| crystal | symmetry | case | theory | remark | computed band gap E$_g$ [eV] | experiment |
|---|---|---|---|---|---|---|
| ordered Al$_2$Se$_{2.5}$S$_{0.5}$ | No. 1 | - | PBE0 | - | 3.63 | - |
| BaY | No. 59 | - | HSE12s | - | 0.00 | - |
| Y$_6$Pd$_2$LiZn$_3$ | No. 107 | on the lattice of Y6Pd2LiAg3 | r2SCAN | - | 0.00 | - |
| SnGe3SeS2Te | Pm | - | LDA | - | 0.45 | - |
| Ta2V3 | Fmmm | - | AM05 | - | 0.00 | - |
| TiTaNb$_2$W$_4$ | No. 12 | - | r2SCAN+SOC | - | 0.00 | - |
| NbAu$_3$ | No. 59 | - | AM05 | - | 0.00 | - |
| 2H-MoTe$_2$ | No. 194 | -1% uniaxial strain along [0001] | DD-r2SCANH | - | 1.06 | unstrained MoTe2 (2H, P63/mmc): band gap = 1.0 eV (indirect, bulk) |
| YHSe$_2$ | No. 31 | - | HSE06+D3 | - | 2.57 | - |
| IBrCl$_2$ | No. 2 | at 8 GPa | HSE06+D3 | - | 2.09 | - |
| LiBeAs | P4/nmm | +3% biaxial strain in the (100) plane, other dimensions held | PBEsol | - | 0.79 | - |
| PbSi$_4$C$_5$ | No. 119 | - | HSE06 | - | 1.70 | - |
| CsAgOsO4 | I-4 | - | HSE06 | - | 1.98 | - |
| ZnIn$_2$GeN$_4$ | No. 121 | - | HISS+SOC | - | 2.27 | - |
| Sr$_9$P$_5$N | No. 8 | - | PBE0 | - | 2.48 | - |
| PbN3Cl | P21/m | +2.4% uniaxial strain along [001], other dimensions held | HISS | - | 4.14 | - |
| CsRb4I2Cl3 | Immm | - | HSE06 | - | 4.97 | - |
| TiO$_2$ | No. 14 | on the lattice of HfO2 | HSE06 | doubtful: a control may not isolate what it is meant to, or may not be quite as described | 4.12 | TiO2 (TiO2(B)): band gap = 3.0 eV (n-type) |
| Ge$_3$BiGaTe$_6$ | No. 160 | - | rev-vdW-DF2 | - | 0.00 | - |
| In$_2$AlP$_2$As | No. 119 | - | HSE06 | - | 1.73 | - |
| RbAu3S2 | P-3m1 | - | MS2 | - | 2.13 | - |
| Ca$_4$As$_2$ClI | No. 166 | - | PBEsol+D3(BJ) | - | 1.11 | - |
| InGaB$_2$N$_4$ | No. 121 | - | HSE06 | - | 3.30 | - |
| GaSbO$_4$ | No. 13 | - | HSE06 | - | 3.41 | - |